DFT results

* K$_{4}$Y$_{3}$PaS$_{8}$ (space group R-3m): r²SCAN+rVV10 mean net atomic charge of K from Bader analysis 0.80 e, mean net atomic charge of Y from Bader analysis 1.99 e, mean net atomic charge of Pa from Bader analysis 2.13 e, mean net atomic charge of S from Bader analysis -1.41 e
* LaCu$_{2}$Sn (space group P6$_{3}$/mmc): r2SCAN meta-GGA mean net atomic charge of La from Bader analysis 1.47 e, mean net atomic charge of Cu from Bader analysis -0.50 e, mean net atomic charge of Sn from Bader analysis -0.47 e
* Na$_{2}$CoGaO$_{4}$ (space group R-3m): r²SCAN+U mean net atomic charge of Na from Bader analysis 0.86 e, mean net atomic charge of Co from Bader analysis 1.46 e, mean net atomic charge of Ga from Bader analysis 1.96 e, mean net atomic charge of O from Bader analysis -1.28 e
* Y$_{5}$Ru$_{4}$In (space group P4/mmm): r2SCAN meta-GGA mean net atomic charge of Y from Bader analysis 1.50 e, mean net atomic charge of Ru from Bader analysis -1.62 e, mean net atomic charge of In from Bader analysis -1.02 e
* K2C6O4Br2·2H2O (space group P21/c): r²SCAN+rVV10 mean net atomic charge of K from Bader analysis 0.89 e, mean net atomic charge of H from Bader analysis 0.61 e, mean net atomic charge of C from Bader analysis 0.57 e, mean net atomic charge of O from Bader analysis -1.25 e, mean net atomic charge of Br from Bader analysis -0.10 e
* Hf$_{2}$MoZn (space group P4/mmm): r2SCAN meta-GGA mean net atomic charge of Hf from Bader analysis 1.11 e, mean net atomic charge of Mo from Bader analysis -1.21 e, mean net atomic charge of Zn from Bader analysis -1.01 e
* RhBi4 (space group P4/nbm): r²SCAN+rVV10 mean net atomic charge of Rh from Bader analysis -0.63 e, mean net atomic charge of Bi from Bader analysis 0.16 e
* Zr$_{4}$TiIn$_{3}$ (space group I4/mmm): r2SCAN meta-GGA mean net atomic charge of Zr from Bader analysis 0.69 e, mean net atomic charge of Ti from Bader analysis 0.46 e, mean net atomic charge of In from Bader analysis -1.08 e